First-principles data

[GFN1-xTB (tight binding)] ZrHfSi₄N₈ in #6 (remark: doubtful): hole effective mass m_h* harmonically averaged over directions = 3.422 m0
[r2SCAN] GaInS₃ in #194: hole effective mass m_h* harmonically averaged over directions = 0.124 m0
[mBJ] AlGaY₂O₆ in #187, constrained to the Sc₂GaAlO₆ lattice: hole effective mass m_h* harmonically averaged over directions = 1.512 m0
[PBE+D3(BJ)] CdI2-type magnesium diiodide, (0001) plane strained biaxially by +2.4%, remaining dimensions unchanged: hole effective mass m_h* harmonically averaged over directions = 0.645 m0, energy relative to the unstrained structure = 6.972 meV per atom, direction-averaged in-plane stress σ_ip (positive for tension) = 1.347 GPa